Simulation summary

Formula, System, Theory, Remark, Result
OH-terminated amorphous SiO2 (4.1 OH nm⁻²), "reaction O-H* + MoF6 → O-MoF5* + HF at a full inhibitor layer of ethanol (bound by EtOH + OH* → C2H5O* + H2O; 3.4 per nm²), 1.45 nm² cell, gas at 10 Pa", transition-state theory on rev-vdW-DF2//r2SCAN+rVV10, not checked against measurements; one patch of a glass that a learned potential made; the slab has a lower form; with estimated vibrations, log10 of the rate constant of the reaction from the adsorbed state in s⁻¹ (400 °C) -0.4
β-Si3N4(0001) with 6.0 OH/nm² and 6.0 NH/nm², "reaction Mo(C6H6)2 → Mo(C6H6)* + C6H6, 1.50 nm² cell, gas at 10 Pa", transition-state theory on rev-vdW-DF2//r2SCAN+rVV10, "this method missed its lab check on sticking probabilities; a lower path may exist; an upper limit; from a constrained structure, not a true saddle; the slab has a lower form; with estimated vibrations", log10 of the rate constant of the reaction from the adsorbed state in s⁻¹ (250 °C) -15.5